First-principles data

With HSE06 on r2SCAN geometries, we obtain for a Ga atom (bonded to 4 O; 3.81 Å from the defect) at an O vacancy (charge 0; the missing O was bonded to 2 Ga and 1 Zn; nearest metals Ga at 1.4 Å, Ga at 1.5 Å, Zn at 2.1 Å, Ga at 2.8 Å and Ga at 3.7 Å) in amorphous In-Ga-Zn oxide (In:Ga:Zn = 2:1:1) (remark: such values missed their lab check; a learned potential made the glass) a C_Q(⁷¹Ga) of 18.7 MHz.
With ωB97M-V//ωB97X-D3(BJ), we obtain for dissociative electron attachment to gas-phase AsO2I yielding O⁻ and AsOI (remark: not checked against measurements) a thermochemical threshold at 0 K of 1.40 eV.
With ωB97M-V//r2SCAN+rVV10 with a CCSD(T) cluster correction, we obtain for the etch step (*O)2SiF2 + HF(g) → (*O)SiF3 + *OH (HF breaking the Si-O back bond; once the site has reacted with 1 HF) on α-cristobalite SiO2(101) with 4.9 single Si-OH groups per nm² (1.63 nm² surface cell) (remark: r2SCAN+rVV10 missed its lab check on barriers; a higher saddle may lie on the way) an E_a from the adsorbed state of 1.58 eV, an E_TS − E_separated reactants of 1.01 eV and a reverse barrier of 1.21 eV.
Calculations on the reaction Ru(acac)2(CO)2(g) + 10 SiHCl3(g) → RuSi(s) + 5 SiCl4(g) + 4 SiCl2(g) + 5 C2H2(g) + 2 CO(g) + 2 H2(g) + 2 HCl(g) + 4 H2O(g) (acac: acetylacetonate) with CCSD(T) with measured sublimation enthalpies and rev-vdW-DF2's formation energy of the solid yield a change in enthalpy on reaction, ΔH, at 298 K of 17.47 eV.
Calculations on Ag on Ge's site in zinc-blende GeSi (F-43m) with DFT (r2SCAN) (remark: this charge state isn't settled) yield a Bader charge of the Ag atom in charge state +1 of -0.44 e.
Calculations on a C atom (in C8H10O2Ru; bonded to O and Ru, and to 3 W of the surface; C-O 1.38 Å, C-Ru 2.10 Å, C-surface W 2.05 to 2.33 Å) of reacted tricarbonyl(2,3-dimethylbutadiene)ruthenium (split into C8H10O2Ru (on W) and CO (on W)) on bare W(110) (coverage 0.88 per nm²) with r2SCAN on r2SCAN+rVV10 geometries (remark: other products may be lower) yield a C Bader charge (ground state) of -0.22 e, a final-state Bader charge of C, including the core-hole charge of -0.73 e and a screening electrons gained by the adsorbate with the core hole (Bader count, which overstates charge transfer) of 1.06.
Calculations on an O atom (bonded to 2 In and 1 Ga; 2.95 Å from the defect) at an O vacancy (charge 0; the missing O was bonded to 2 In and 1 Ga; nearest metals Ga at 1.6 Å, In at 2.0 Å, In at 2.6 Å, In at 2.9 Å and In at 3.7 Å) in amorphous In-Ga oxide (In:Ga = 3:1) with LAK on r2SCAN geometries (remark: such values missed their lab check; a learned potential made the glass) yield a C_Q (e²qQ/h) of ¹⁷O of 5.35 MHz.
Calculations on the reaction Hthd → C11H19O2* + H* (by C-H scission; Hthd = 2,2,6,6-tetramethyl-3,5-heptanedione (enol)) on clean (111) surface of copper (1.48 nm² slab cell, gas phase at 10 Pa) with transition-state theory on r2SCAN+rVV10 (remark: this method missed its lab check on sticking probabilities; assumes that the H is carried off; with estimated vibrations) yield a log10 of the net turnover frequency in s⁻¹ at 150 °C, neglecting competing reactions of -2.7, a log10 of the net turnover frequency in s⁻¹ at 250 °C, neglecting competing reactions of -2.2, a log10 of the net turnover frequency in s⁻¹ at 350 °C, neglecting competing reactions of -1.8 and a log10 of the net turnover frequency in s⁻¹ at 450 °C, neglecting competing reactions of -1.5.